According to r²SCAN, CsCl-type HfCo has a shear modulus of 85 GPa and a Young's modulus E of 216 GPa.
According to r²SCAN, Ca5Zn3 in I4/mcm has a shear modulus of 10 GPa and a Young's modulus E of 27 GPa.
According to HSE, Tl2SnF6 in P-3m1 has a theoretical smallest direct gap of 5.44 eV.
At the r2SCAN+rVV10 level, Ag2I3Cl in P-1 shows a ρ_calc of 5.68 g/cc and a cohesive energy per atom of 2.29 eV/atom.
At the HSE level, double perovskite Ba2MnWO6 shows a theoretical Eg of 3.33 eV.
At the r²SCAN level, Mn3Fe13 in Amm2 shows an atomic volume of 12.1 Å³ per atom.
According to r²SCAN, the Cu2TcI6(011) surface in P21/c has a surface formation energy of 0.04 J/m².
At the PBEsol+DMFT at 600 K with a fixed double counting level, CaYMn4Ge4 in P4/mmm shows a magnetic-ion contribution to the states at the poorer edge of the DMFT gap (0 if there is no gap or a wide band sets it) of 0.00 %.
At the r²SCAN level, the NdCo12B6(12-32) surface in R-3m shows an electron work function of 4.21 eV.
At the r²SCAN level, NdCu2Al in P63/mmc shows a shear modulus of 22 GPa and a Young's modulus E of 59 GPa.
At the r²SCAN level, FeNi5P in P4/mmm shows an atomic volume of 11.2 Å³ per atom.
According to r²SCAN, LaMgNi4 in F-43m (remark: the magnetic order is undecided) has a largest atom-resolved magnetic moment of 0.24 μ_B, a μ_0M_s of 0.09 T, a magnitude of the spin polarisation of the Fermi-level density of states of 59 % and a lowest energy among non-FM spin configurations, referenced to FM of 4 meV per magnetic atom.
According to r2SCAN+U, Mn2FeCr3O8 in R-3m has a shear modulus of 65 GPa and a Young's modulus E of 173 GPa.
According to r²SCAN, YPd2Al in Fm-3m has an atomic volume of 18.0 Å³ per atom.
At the r²SCAN level, Y3Ni in Pnma shows a ρ_calc of 5.07 g/cc, a formation energy with respect to competing phases of -11 meV/atom, a cohesive energy per atom of 4.46 eV/atom and a DOS at the Fermi level of 0.94 per eV per atom.
At the r²SCAN level, the Mn2Co3Al(10-13) surface in P-3m1 shows a surface formation energy of 2.51 J/m².